Calculated properties

With HSE06 ΔSCF on r2SCAN+rVV10 geometries, we obtain for a surface Si atom (bonded to 3 N, and to O of the adsorbate; 3.8 Å below the adsorbate-free surface's top heavy atom; one of 2 alike) beside adsorbed atomic O on amorphous Si₃N₄ with surface densities of 4.3 F per nm² and 4.3 NH per nm² (0.86 nm⁻² coverage) (remark: its lab check passed, but had no case like this; one small patch, and a learned potential made the glass; the surface is metastable, as it has a lower form; a bond of the surface opens) a Si 2p3/2 binding energy (referenced to the vacuum level of the adsorbate-free surface, calibrated to one measured line) of 106.90 eV and an EB(Si 2p3/2) − EB(substrate Si 2p3/2) of -0.19 eV. Calculations on the band of the bend of NH bonded to three Al (the 3rd highest in wavenumber of 3 such; 2 modes per cell) at the reacting site after the step O-H* + MoO2Cl2 → O-MoO2Cl* + HCl on AlN(101̄0) with 1 ML OH atop surface Al and 1 ML H atop surface N (one per site) (cell area 0.9 nm²) with r2SCAN+rVV10 (remark: not checked against measurements; the product may have lower forms) yield a per-cell infrared absorption intensity for light polarized normal to the surface of 30 km/mol. Calculations on Ti migration by the vacancy mechanism in HfB2 in P6/mmm (on Hf's site, paired with a vacancy of Hf, rich limits set by the pure elements or spontaneous vacancies, ignoring other compounds) with optB86b-vdW on r2SCAN geometries (remark: the same calculation in r2SCAN missed its lab check; may not be converged with the cell's size; diffusion in real samples may be far faster) yield a diffusion activation energy at the equilibrium vacancy concentration under Hf-rich conditions of 10.94 eV and a diffusion activation energy at the equilibrium vacancy concentration under B-rich conditions of 7.82 eV. With r2SCAN meta-GGA, we obtain for In-site Ru (Ru_In) in Al₃InAs₄ in P4̄3m (alloy with ordered site occupancies) (remark: the spin is unsure) a Ru local moment for q = -2 (PAW sphere) of 1.81 Bohr magnetons.